First-principles data

[GGA-PBE] GeSi5C6 [P3m1], -3% biaxial strain in the (0001) plane: strain normal to the (0001) plane = 0.655 %
[MACE-MPA-0+D3(BJ) (machine-learned potential)] LaAlNb2O8 [C2, monoclinic] (remark: without LO-TO splitting): top optical phonon = 787 cm-1
[PW91] ordered CdTe0.5Se0.5 [P-4m2, tetragonal], ε_biax = -4.5% in the (001) plane: calculated band gap = 0.23 eV
[GGA-PBE] Rb2PdCl4 [P4/mmm, tetragonal]: calculated band gap = 1.56 eV
[PBE+U] Rb2NiGe2O6 [C2221]: lattice constant a = 6.668 Å, lattice constant b = 10.22 Å, lattice constant c = 11.01 Å
[GGA-PBEsol] Pt2Ni2GeSi3 [Pm, monoclinic]: lattice constant a = 5.384 Å, lattice constant b = 3.475 Å, lattice constant c = 5.847 Å, density = 10.09 g/cm³, mean distance to the nearest neighbour = 2.327 Å, β of the conventional cell = 90.33 °
[rev-vdW-DF2] CdGeS2 [I4/mcm, tetragonal], ε_biax = +3.6% in the (001) plane: density of states at the Fermi level = 0.362 states/eV per atom, energy relative to the unstrained cell = 4.134 meV/atom, mean in-plane stress, positive in tension = 0.707 GPa
[SevenNet-0 (machine-learned potential)] Zn3S2Se [P3m1], at 6 GPa: lowest optical phonon at the zone centre (negative if imaginary) = 55.23 cm⁻¹
[LDA] MnAlP2S6, sheet: work function = 4.14 eV
[GGA-PBE] V3GeSe8, isolated sheet: largest spin moment on one atom = 0.857 μB
[PET-OMAD-S (machine-learned potential)] Sn2ZnCd3SSe5 [P3m1, trigonal]: energy of formation = -0.43 eV/atom
[GGA-PBEsol] ZrWTi2C4 [R-3m, rhombohedral], ε_biax = -1.5% in the (0001) plane: density of states within about 0.2 eV of the Fermi level = 0.264 states/eV per atom, energy relative to the unstrained cell = 8.859 meV/atom, mean in-plane stress, positive in tension = -8.956 GPa
[LDA] ReVS2Se2 [P-6m2]: net moment = 0.00 μB/atom
[SevenNet-l3i5 (machine-learned potential)] CrNiSTe [P3m1, trigonal] (remark: doubtful: it relaxed to a cell whose proportions differ from the given one's by over 8%; without LO-TO splitting): top optical phonon = 247 cm-1
[GGA-PBE] CsTlF3 [Fm-3m, cubic], ε_biax = +0.8% in the (110) plane: volume = 23.2 Å³/atom
[LDA] RuCoAl2 [P21, monoclinic], ε_biax = +1.5% in the (100) plane: lattice constant a = 4.590 Å, lattice constant b = 4.695 Å, lattice constant c = 4.733 Å, density = 6.968 g/cm³, mean distance to the nearest neighbour = 2.398 Å, shortest distance from Ru to its first shell of neighbours = 2.438 Å
[PET-MAD-S 1.6 (machine-learned potential)] TiVGeSi3 [C2], +0.8% uniaxial strain along [001]: volume = 13.7 Å³/atom
[MACE-MPA-0+D3(BJ) (machine-learned potential)] LiAsSe2 [Cm]: lowest optical phonon at the zone centre (negative if imaginary) = 51.43 cm⁻¹
[PW91] Zr4WC5 [R-3m]: density of states within about 0.2 eV of the Fermi level = 0.241 states/eV per atom
[GGA-PBEsol] B2 RuAl [Pm-3m], +1.2% biaxial strain in the (001) plane: density of states within about 0.2 eV of the Fermi level = 0.783 states/eV per atom, mean Fermi velocity = 5.610 10⁵ m/s, energy relative to the unstrained cell = 3.999 meV/atom, mean in-plane stress, positive in tension = 4.072 GPa
[SevenNet-l3i5+D3(BJ) (machine-learned potential)] NaLiTaNbO6 [R3, rhombohedral]: elastic constant C44 = 43.04 GPa, Poisson's ratio (Hill average) = 0.287, longitudinal speed of sound in a polycrystal = 5.565 km/s, transverse speed of sound in a polycrystal = 3.044 km/s, elastic Debye temperature = 447.8 K
[r²SCAN] skutterudite CoAs3, applied [001]–[110] shear of +1.5% (remark: doubtful: the gap is so narrow that the bands may be crossed or inverted): calculated band gap = 0.13 eV; vs observed: unstrained CoAs3 (skutterudite, Im-3): band gap = 0.18 eV (polycrystal, hot-pressed, resistivity)
[GGA-PBE] TiNbRuAl [F-43m, cubic], at 7.5 GPa: lattice constant a = 6.249 Å, density = 7.318 g/cm³, mean distance to the nearest neighbour = 2.706 Å, shortest distance from Ti to its first shell of neighbours = 2.706 Å, longest distance from Ti to its first shell of neighbours = 2.706 Å, change in volume = -4.029 %
[PET-MAD-S 1.6 (machine-learned potential)] ordered Cd0.5Hg0.5S [Pmn21, orthorhombic]: volume = 25.8 Å³/atom
[PBE+D3] K2NaAlF6 [Fm-3m, cubic], ε_biax = +0.75% in the (111) plane: energy relative to the unstrained cell = 0.487 meV/atom, mean in-plane stress, positive in tension = 0.705 GPa
[vdW-DF] MnAu [Pm-3m, cubic], +1% uniaxial deformation along [001]: density of states within about 0.4 eV of the Fermi level = 0.623 states/eV per atom, largest spin moment on one atom = 4.198 μB, energy relative to the unstrained cell = 0.214 meV/atom, uniaxial stress, positive in tension = 0.305 GPa; vs observed: unstrained MnAu (phase not stated): ordered moment = 4.6 μB (for Mn, neutron diffraction)
[PBE+D3(BJ)] MoSeTe [P63mc]: mean electron mass = 0.48 m_e
[SevenNet-l3i5 (machine-learned potential)] Rb8GaNbO8 [C2/m]: shear modulus (Hill average) = 6.67 GPa, Young's modulus (Hill average) = 17.69 GPa, Poisson's ratio (Hill average) = 0.326, longitudinal speed of sound in a polycrystal = 2.591 km/s, transverse speed of sound in a polycrystal = 1.315 km/s, elastic Debye temperature = 153.6 K
[GGA-PBEsol] Zn2ZrTiO6 [C2/m, monoclinic] (remark: doubtful): hole mass (harmonic mean over directions) = 1.952 m_e
[r²SCAN] Li3Cr2FeO6 [C2/m, monoclinic]: largest spin moment on one atom = 4.080 μB
[GGA-PBE] AlB3N4 [P-43m], +4.5% uniaxial strain along [111], other dimensions held: calculated smallest direct gap = 3.473 eV
[GGA-PBE] InBiO2 [P4mm, tetragonal]: energy of formation = -1.03 eV/atom